Computed values

When an O(i) center in K2Zr(BO3)2 [R-3m] (in the growth that favours it most) is calculated with r²SCAN with HSE06 band edges, the formation energy with Fermi level at valence band top (charge +1) is 2.67 eV, the formation energy with Fermi level at valence band top (charge 0) is 2.88 eV, the formation energy with Fermi level at valence band top (charge -1) is 5.40 eV and the formation energy with Fermi level at valence band top (charge -2) is 7.55 eV.